DFT results

With r2SCAN+rVV10 on r2SCAN geometries, we obtain for cleavage fracture on a (100) plane decorated with Hf_Ti substitutional defects in cubic NTi in Fm-3m (2.79 Hf/nm² (1 per 4 in-plane primitive cells), charge-neutral cell, cleaved between planes 2.12 Å apart, Ti and N in the outermost layer of both faces) (remark: not checked against measurements) a segregation energy per Hf atom from the bulk to the relaxed fracture surface (negative for an embrittler) of -0.38 eV, a relaxed (W_sep − W_sep,pure)/W_sep,pure of -4.8 % and a relaxed work of separation W_sep (both surfaces combined) of 3.41 J m-2. With PBEsol on rescaled r2SCAN geometries, we obtain for cleavage fracture on a (001) plane decorated with Hf_Mo substitutional defects in tetragonal MoSi2 in I4/mmm (C11b-type structure, Hf coverage 2.44 nm⁻² (1 per 4 in-plane primitive cells), neutral supercell, cut across a 1.33 Å interplanar gap, both faces Si-terminated) (remark: not checked against measurements) a segregation energy per Hf atom from the bulk to the relaxed fracture surface (negative for an embrittler) of -1.37 eV, a relaxed (W_sep − W_sep,pure)/W_sep,pure of -10.2 % and a relaxed work of separation W_sep (both surfaces combined) of 4.74 J m-2.